Computed values

compound; symmetry; case; theory; remark; result
mercury thioindate thiospinel; -; (1 0 0) surface; r²SCAN; may be polar; surface energy per unit area 0.51 J/m²
Cu3Ta7O19; P63/m; -; r²SCAN; -; lowest antisite pair formation energy 1.88 eV
Ba4Sn11RuO16; P1; -; HSEsol; -; theoretical band gap 1.63 eV
PmAu5; F-43m, cubic; (2 1 0) surface; r²SCAN; -; surface energy per unit area 1.00 J/m²
ZnBe3Se4; P-43m; As on Se's site; the study of a defect (r2SCAN, against HSE06's band edges, with one trapped carrier's self-interaction removed); -; defect formation energy for a midgap Fermi level, minimized over the allowed atomic chemical potentials 0.44 eV
Fe5Co; Cmmm, orthorhombic; (1 5 0) surface; r²SCAN; -; work function 3.97 eV
RaAg2GeS4; I-42m, tetragonal; -; an optimally tuned hybrid (PBE-based, with a spin-orbit correction); -; offset of the lowest direct gap above the band gap, calculated with the optimally tuned hybrid 0.61 eV
Ag12Zn12In11NbSe36; Cm, monoclinic; -; r2SCAN+rVV10; -; "modulus of rigidity (G) 17 GPa; modulus of elasticity in tension 45 GPa"